First-principles data

## amorphous InGaZnO4 cooled from the melt at 3 K/ps, O atom (bonded to 2 Ga and 1 Zn at 1.86 to 2.00 Å), melt-quench model no. 3, without defects
r²SCAN results
remark: such values missed their lab check; a learned potential made the glass
quadrupole coupling C_Q of ¹⁷O: 3.18 MHz
field-gradient asymmetry η: 0.73